DFT results

| Crystal | System | Method | Remark | Initial-state contribution to the O 1s binding energy shift from the average over O atoms in the defect-free film [eV] | Initial-state oxygen 1s core-electron binding energy minus that of the same atom without the defect [eV] |
|---|---|---|---|---|---|
| a-InGaZnO4 (low density, 5.53 g/cc) | O atom (bonded to 1 In, 1 Ga and 2 Zn; 3.91 Å from the defect) at an O vacancy (charge +2; the missing O was bonded to 3 Ga and 1 Zn; nearest metals Ga at 2.1 Å, Zn at 2.3 Å, Ga at 2.4 Å, Ga at 2.4 Å and Ga at 3.1 Å) | DFT (r2SCAN) | not checked against measurements; a learned potential made the glass; without the cell's charged background, about 0.2 eV higher per unit of positive charge; with the core hole its sign may differ | 0.59 | 0.51 |
| amorphous InGaZnO_x (In/Ga/Zn molar ratio 1/3/2) | O atom (bonded to 2 Ga and 1 Zn; 3.87 Å from the defect) at an O vacancy holding two H (charge +2; as one H on metal and a hydroxyl; the missing O was bonded to 2 Ga and 1 Zn; nearest metals Ga at 1.9 Å, Ga at 2.0 Å, Zn at 2.9 Å, Ga at 3.3 Å and Ga at 3.3 Å) | DFT (r2SCAN) | not checked against measurements; a learned potential made the glass; without the cell's charged background, about 0.2 eV higher per unit of positive charge; with the core hole its sign may differ | -0.17 | 0.11 |
| amorphous InGaZnO_x (In/Ga/Zn molar ratio 2/1/1) | O atom (bonded to 4 In; 3.47 Å from the defect) at an O vacancy holding one H (charge +1; as H on metal; the missing O was bonded to 3 In and 1 Zn; nearest metals Zn at 1.9 Å, In at 2.2 Å, In at 2.4 Å, In at 2.6 Å and In at 3.5 Å) | DFT (r2SCAN) | not checked against measurements; a learned potential made the glass; without the cell's charged background, about 0.2 eV higher per unit of positive charge; with the core hole its sign may differ | -0.13 | 0.06 |